{"formula": "low quartz (SiO2)", "case": "missing Si atom, charge -3, spin 1/2, about C1 symmetry, nucleus: O with 1 Si at 1.57 Å, 2.35 Å from the atom with the most spin", "xc": "HSE06", "remark": "HSE06, which gave the structure, may spread the hole too far", "¹⁷O A_iso [MHz]": -119, "anisotropic ¹⁷O hyperfine coupling constant b (A∥ = a + 2b) [MHz]": -42.3, "quadrupolar coupling constant χ of oxygen-17 [MHz]": -4.94, "nuclear quadrupole coupling asymmetry η": 0.66, "spin density integrated over the atom's Voronoi cell [electrons]": 0.271, "s-projected spin magnetization within the atom's PAW sphere [electrons]": 0.016}
{"formula": "baddeleyite-type HfO2", "case": "Cr substitutional on Hf, charge +2, spin 1, about C1 symmetry, nucleus: O with 3 Hf at 2.17 to 2.41 Å and 1 Cr at 2.18 Å, 2.18 Å from the atom with the most spin", "xc": "HSE06", "remark": "a lower, rearranged state exists", "¹⁷O A_iso [MHz]": -3.70, "anisotropic ¹⁷O hyperfine coupling constant b (A∥ = a + 2b) [MHz]": -4.58, "quadrupolar coupling constant χ of oxygen-17 [MHz]": -2.44, "nuclear quadrupole coupling asymmetry η": 0.68, "spin density integrated over the atom's Voronoi cell [electrons]": 0.044, "s-projected spin magnetization within the atom's PAW sphere [electrons]": 0.001}